Simulation summary

Crystal; Space group; Method; Result
Ca8Rh2Ir; Cm; r2SCAN; "Ca 3d projected DOS at the Fermi level (states/eV per Ca atom) 0.33; Rh 4d projected DOS at the Fermi level (states/eV per Rh atom) 0.19; Ir 5d projected DOS at the Fermi level (states/eV per Ir atom) 0.21"
YAuZn2; Cmcm, no. 63; r2SCAN; "Y 4d projected DOS at the Fermi level (states/eV per Y atom) 1.21; Au 5d projected DOS at the Fermi level (states/eV per Au atom) 0.070; Zn 3d projected DOS at the Fermi level (states/eV per Zn atom) 0.011"